DFT results

At the r2SCAN+rVV10 level, the reaction Si2Cl6 → Si(SiCl3)Cl2* + Cl* at a full inhibitor layer of aniline (bound by aniline → C6H6N* + ½ H2; 4.5 per nm²) on TiN(100) (clean surface) (1.78 nm² surface unit cell) shows a transition-state Bader charge of the reacting Ti atom of 1.89 e, a transition-state Bader charge of the reacting Si atom of 2.39 e and a transition-state Bader charge of the reacting Cl atom of -0.73 e.